Computed values

- TaVCN in R3m: WC density of states N(E) averaged over approximately E_F ± 0.2 eV 0.416 states/eV per atom, mean Fermi velocity ⟨v_F⟩ 4.723 10⁵ m/s
- Ga4PBi2Sb in I-42m: GGA-PBE mean atomic volume 30 A^3/atom
- PtPdTeSe3 in Pc: rev-vdW-DF2 mean atomic volume 23 A^3/atom
- Mg2GeTiO6 in P4/mmm: MACE-MPA-0 (machine-learned potential) (remark: without LO-TO splitting) highest optical phonon frequency at Γ 828 cm-1